First-principles data

Ru(CH2CHCCH2)(PhEt) adsorbed on Ru(10-15) (PhEt: ethylbenzene) was studied in rev-vdW-DF2 (remark: some starts fell apart, so it may be short-lived), where its sum of net atomic Bader charges over the adsorbate equals -0.79 e, its work-function difference between the surface with and without the adsorbate, one adsorbate per 1.69 nm² equals -0.86 eV and its upper end of the adsorbate's harmonic vibrational spectrum equals 3089 cm^-1.
Within r2SCAN+rVV10, NH3 on bare Ge(111)-(2×2) featuring adatoms and rest atoms (0.60 intact molecules per nm²) (remark: a bond of the surface opens) is found to have an adsorbate charge state from Bader charge analysis (net charge, electron gain negative) of 0.15 e and an adsorption-induced change in vacuum level, ΔE_vac of -0.50 eV.
acetylacetone (enol) adsorbed on a free monolayer of MoS2, with one top S in 16 missing (0.72 intact molecules per nm²) was studied in r2SCAN+rVV10, where its adsorbate charge state from Bader charge analysis (net charge, electron gain negative) equals 0.00 e and its adsorption-induced change in vacuum level, ΔE_vac equals -0.23 eV.
the HCHO adsorption complex on Si0.5Ge0.5(100)-(2x1) at an hydrogen coverage of one atom per dimer atom (0.82 intact molecules per nm²) was studied in r2SCAN+rVV10 (remark: one random arrangement of the alloy; at best metastable, as a reacted form is lower in r2SCAN+rVV10), where its adsorbate charge state from Bader charge analysis (net charge, electron gain negative) equals -0.04 e and its adsorption-induced change in vacuum level, ΔE_vac equals -0.41 eV.